Calculated properties

Si (silicon), sulfur on a lattice site, defect charge +1, electron spin 1/2, point symmetry close to C_3v
functional: PBEsol on HSE06 geometries
spin population summed over all S atoms: 0.05 electrons
spin population summed over all Si atoms: 0.95 electrons